DFT results

Q: What does DFT-r2SCAN give for La₅Ni₂Pd₅ (C2/m, monoclinic)?
A: The width of hyperbolic range is 0.00 eV and the mean interband ε2 from 800 to 2500 nm is 32.

Task: estimate the DFT-r2SCAN result for ScMgIn (P63/mmc).
Answer: width of hyperbolic range 0.00 eV and mean interband ε2 from 800 to 2500 nm 32

Task: estimate the DFT-r2SCAN result for CaCoIr (Imma, orthorhombic).
Answer: width of hyperbolic range 0.00 eV and mean interband ε2 from 800 to 2500 nm 29

Q: What does r2SCAN+rVV10 give for Y₄SbAsTe₂ (P2/m, monoclinic)?
A: The width of hyperbolic range is 0.00 eV and the mean interband ε2 from 800 to 2500 nm is 5.2.

Task: estimate the r2SCAN+rVV10 result for Ba₂Pd₃ZnSb₄ (P-4m2, tetragonal).
Answer: width of hyperbolic range 0.00 eV and mean interband ε2 from 800 to 2500 nm 27

Task: estimate the DFT-r2SCAN result for Ti₆Sb₂N (P-3m1, trigonal).
Answer: width of hyperbolic range 0.00 eV and mean interband ε2 from 800 to 2500 nm 40

Task: estimate the DFT-r2SCAN result for LaYPtCu (Amm2).
Answer: width of hyperbolic range 0.00 eV and mean interband ε2 from 800 to 2500 nm 35

Task: estimate the DFT-r2SCAN result for Mg₂In₃Sn (Fmmm, orthorhombic).
Answer: width of hyperbolic range 0.00 eV and mean interband ε2 from 800 to 2500 nm 75

Q: What does DFT-r2SCAN give for UZrRh6 (P4/mmm)?
A: The width of hyperbolic range is 0.00 eV and the mean interband ε2 from 800 to 2500 nm is 43.

Task: estimate the r2SCAN+rVV10 result for Ca₂InBi₃ (C2/c, monoclinic).
Answer: width of hyperbolic range 0.00 eV and mean interband ε2 from 800 to 2500 nm 41

Q: What does DFT-r2SCAN give for ThSi2-type YSi₂?
A: The width of hyperbolic range is 0.00 eV and the mean interband ε2 from 800 to 2500 nm is 53.

Task: estimate the DFT-r2SCAN result for La₂Mg₆Ga₃ (P-62m, hexagonal).
Answer: width of hyperbolic range 0.00 eV and mean interband ε2 from 800 to 2500 nm 36